{"compound": "rhombohedral Mg2YPd4Al (11-20)", "space_group": "R-3m", "system": "4.5-Å-thick slab", "method": "hybrid DFT (HSE06)", "calculated VBM–CBM gap [eV]": 0.00}
{"compound": "LiYF4", "space_group": "I41/a", "method": "DFT-PBEsol", "calculated VBM–CBM gap [eV]": 7.99, "observed": "band gap 10.3 eV (scheelite, single crystal)"}
{"compound": "trigonal Nb3V2CN4", "space_group": "P3m1", "method": "optB88-vdW", "electronic density of states near the Fermi level (within about 0.4 eV) [states/eV per atom]": 0.399}
{"compound": "tetragonal RhZn8 (100)", "space_group": "I4/mmm", "system": "8.2-Å-thick slab", "method": "DFT-PBEsol", "calculated VBM–CBM gap [eV]": 0.00}